| Formula | Symmetry | System | Functional | Remark | Result |
|---|---|---|---|---|---|
| Li2InGaSSe3 | #1 | - | r2SCAN | - | hole effective mass (harmonic mean over directions) 0.562 m₀ |
| BaLiBi | #194 | - | PBEsol | - | hole effective mass (harmonic mean over directions) 0.107 m₀ |
| Ba2AlAgO4 | #123 | - | LMBJ | doubtful | hole effective mass (harmonic mean over directions) 1.226 m₀ |
| C3H8ClNO4 | #14 | at 2 GPa | r2SCAN+D3(BJ) | doubtful | hole effective mass (harmonic mean over directions) 4.058 m₀ |
| SrHOF | #186 | +3% [1-100]/[11-20] shear strain | PBEsol | doubtful | hole effective mass (harmonic mean over directions) 6.188 m₀ |
| ZnAg2C2O6 | #147 | - | rev-vdW-DF2 | doubtful | hole effective mass (harmonic mean over directions) 2.023 m₀ |
| BeCu2GeTe4 | #82 | - | TASK | - | hole effective mass (harmonic mean over directions) 0.234 m₀ |
| Tl2GeSe3 | P-1 | +1.5% biaxial strain in the (001) plane | r2SCAN | - | hole effective mass (harmonic mean over directions) 0.735 m₀; total energy per atom referenced to zero strain 0.870 meV atom⁻¹; mean biaxial stress (tension positive) 0.355 GPa |
| MgCdZn2O4 | #160 | under biaxial strain of +2% in the (11-20) plane | SCAN | - | hole effective mass (harmonic mean over directions) 0.681 m₀ |
| MgBeZn2Se4 | #121 | - | rMS-RPBEl | - | hole effective mass (harmonic mean over directions) 0.368 m₀ |
| CaTeO4 | #88 | - | PBEsol | doubtful | hole effective mass (harmonic mean over directions) 1.914 m₀ |
| Ga3Y4BN8 | #156 | - | r2SCAN | - | hole effective mass (harmonic mean over directions) 2.747 m₀ |
| SrPb2Br6 | #166 | - | r2SCAN+rVV10 | - | hole effective mass (harmonic mean over directions) 1.843 m₀ |
| Li2HgGeS2Se2 | #42 | under biaxial strain of +1% in the (001) plane | LDA | doubtful | hole effective mass (harmonic mean over directions) 1.072 m₀ |
| NaFeAlH6 | #149 | - | WC | doubtful | hole effective mass (harmonic mean over directions) 6.240 m₀ |
| InGa4Al2P7 | #160 | - | r2SCAN | - | hole effective mass (harmonic mean over directions) 0.370 m₀ |
| Mg5S3Se2 | Cm | - | LDA | doubtful | hole effective mass (harmonic mean over directions) 0.852 m₀ |
| BeHg2Te3 | Cmc21 | - | r2SCAN | - | hole effective mass (harmonic mean over directions) 0.171 m₀; median of the optical transition energies 3.404 eV |
| AsOFCl2 | #14 | - | r2SCAN+D3(BJ) | doubtful | hole effective mass (harmonic mean over directions) 5.946 m₀ |
| ScGaTa2O8 | #8 | - | PBEsol | doubtful | hole effective mass (harmonic mean over directions) 2.834 m₀ |
| chalcopyrite AgGaS2 | I-42d | - | r2SCAN | - | hole effective mass (harmonic mean over directions) 0.531 m₀; median of the optical transition energies 6.097 eV |
| CsRbSn2O3 | #166 | +1.2% [1-100]/[0001] shear strain | PBEsol | - | hole effective mass (harmonic mean over directions) 0.206 m₀; total energy per atom referenced to zero strain 0.147 meV atom⁻¹; shear stress τ 0.161 GPa |
| Mg6SeS2Te3 | #157 | - | r2SCAN+D4 | doubtful | hole effective mass (harmonic mean over directions) 0.513 m₀ |
| K2Ga2As3 | P21/c | - | r2SCAN+SOC | - | hole effective mass (harmonic mean over directions) 0.412 m₀ |